DFT results

LaSc$_{7}$ [#225] was studied in r²SCAN, where its electrons per atom (filled shells, La 5d) equals 3.2, its band centre from the Fermi level (filled shells, La 5d) equals -1.11 eV, its electrons per atom (filled shells, La 4f) equals 0.1, its band centre from the Fermi level (filled shells, La 4f) equals -0.40 eV, its electrons per atom (filled shells, Sc 3d) equals 1.8 and its band centre from the Fermi level (filled shells, Sc 3d) equals -0.80 eV.
CsAu$_{2}$SbSe$_{4}$ [#23] was studied in r2SCAN+rVV10, where its electrons per atom (filled shells, Sb 5p) equals 2.6, its electrons per atom (filled shells, Se 4p) equals 4.6 and its band centre from the valence band top (filled shells, Se 4p) equals -2.47 eV.